BrHIK in P1 | r²SCAN | static permittivity 6
Se4Sn2TaTe2 in P3m1 | r²SCAN+rVV10 | energy of formation -0.4 eV per atom
As6Ga5In3P2 in R3m, at 1 GPa | HSE | volume 24 Å³ per atom
WSTe in R3m, at 1.5 GPa | rev-vdW-DF2 | calculated smallest direct gap 1.452 eV